Simulation summary

Calculations on a Ga atom (neighbours O at 1.83, 1.84, 1.85 and 1.87 Å; H at 2.13 Å; nearest metal Ga at 2.78 Å; 2.13 Å from the defect) at interstitial H (charge 0; as H on metal; nearest metals Ga at 2.1 Å, Ga at 2.2 Å, Ga at 2.9 Å, Ga at 2.9 Å and In at 3.1 Å) in amorphous In-Ga oxide (In:Ga = 1:5) with LAK on r2SCAN geometries (remark: a learned potential made the glass; the structure isn't a minimum in HSE06; this form is never the stable one in HSE06) yield a s-projected atomic spin population (PAW sphere) of -0.006 electrons, a np↑ − np↓ within the atomic PAW sphere of -0.007 electrons and a spin-up minus spin-down d occupation in the atom's PAW sphere of 0.006 electrons.